DFT results

Task: estimate the r2SCAN meta-GGA result for Ag5SbS4Br2 (Amm2).
Answer: distance to the next valence band 0.00 eV

Task: estimate the r²SCAN+rVV10 result for antifluorite Na2Se (Fm-3m).
Answer: distance to the next valence band 0.00 eV

Q: What does r²SCAN+rVV10 give for CsTbCdTe3 (Cmcm)?
A: The distance to the next valence band is 0.05 eV.

Task: estimate the r2SCAN meta-GGA result for NaBi2ScO6 (R3).
Answer: distance to the next valence band 1.21 eV

Q: What does r²SCAN+rVV10 give for Ba3Al2P4 (C2/c)?
A: The distance to the next valence band is 0.16 eV.

Q: What does r²SCAN+rVV10 give for SbBrO2F6 (P2/c)?
A: The distance to the next valence band is 0.00 eV.

Task: estimate the r2SCAN meta-GGA result for Ca2MgWN4 (Pmn21).
Answer: distance to the next valence band 0.00 eV

Q: What does r2SCAN meta-GGA give for Na7PaS6 (R3)?
A: The distance to the next valence band is 0.01 eV.

Task: estimate the r²SCAN+rVV10 result for C8H16Cl5NbO2 (P-1).
Answer: distance to the next valence band 0.01 eV

Task: estimate the r²SCAN+rVV10 result for CsRb2Ba2Br7 (Imm2).
Answer: distance to the next valence band 0.00 eV

Q: What does r²SCAN+rVV10 give for C12H6O4S2 (P2_1/c)?
A: The distance to the next valence band is 0.00 eV.

Task: estimate the r2SCAN meta-GGA result for La2WO6 (P21/c).
Answer: distance to the next valence band 0.00 eV

Task: estimate the r²SCAN+rVV10 result for C10H14N2O3 (P-1).
Answer: distance to the next valence band 0.08 eV

Q: What does r2SCAN meta-GGA give for LiNbFeSi (F-43m)?
A: The distance to the next valence band is 0.00 eV.

Q: What does r²SCAN+rVV10 give for Ca3SbAs (Cmce)?
A: The distance to the next valence band is 0.06 eV.

Q: What does r2SCAN meta-GGA give for Rb2PdO2 (Immm)?
A: The distance to the next valence band is 0.77 eV.